When the Sb_Si point defect near the Si4O5N2/Si(001) interface (interface 2, depth 1.2 Å into a-Si4O5N2, CN(N) = 1, CN(O) = 3) is calculated with r2SCAN (remark: one site in one model; shallow levels aren't counted), the stable charge with the Fermi level at the VBM of Si is 1 e and the stable charge with the Fermi level at the CBM of Si is -1 e. We ran HSE06 on interstitial H near the interface of nitrided SiO2 on Si(110) (9.4 Å deep in the Si from interface 1, bonds to 2 Si at charge +1 vs. 1 Si at charge -1) (remark: one site in one model; shallow levels aren't counted; its depth differs with its charge) and found that its stable charge with the Fermi level at the VBM of Si is 1 e and its stable charge with the Fermi level at the CBM of Si is -1 e.